Task: estimate the r²SCAN+rVV10 result for LiTaSe$_{3}$ (C2).
Answer: magnetic moment 0.00 μB per atom

Q: What does r2SCAN give for beta-GaO(OH) (Pmn21)?
A: The magnetic moment is 0.00 μB per atom.

Task: estimate the HSE06 result for Ca3SnTe4 (R-3m).
Answer: magnetic moment 0.00 μB per atom

Task: estimate the r2SCAN result for Sr2SnO4 (P42/ncm).
Answer: magnetic moment 0.00 μB per atom